According to HSE, vanadium on Mo's site beside O on Te's site in free-standing monolayer 2H-MoTe2 (remark: such sites, shapes and spins missed their lab check) has a Bader charge of the V atom (charge 0) of 1.28 e, a distance from the O atom to its nearest neighbour, V (charge 0) of 1.89 Å, a Bader charge of the O atom (charge 0) of -1.16 e, a distance from the V atom to its nearest neighbour, O (charge -1) of 1.98 Å, a Bader charge of the V atom (charge -1) of 1.25 e and a distance from the O atom to its nearest neighbour, V (charge -1) of 1.98 Å.

According to r²SCAN, vanadium on the B site in zinc-blende BN has a Bader charge of the V atom (defect charge +2) of 1.99 e, a Bader charge of the V atom (defect charge +1) of 1.83 e, a Bader charge of the V atom (defect charge 0) of 1.59 e and a Bader charge of the V atom (defect charge -1) of 1.39 e.

According to r²SCAN, vanadium on the B site in cubic BAs has a Bader charge of the V atom (defect charge 0) of 1.08 e and a Bader charge of the V atom (defect charge -1) of 1.04 e.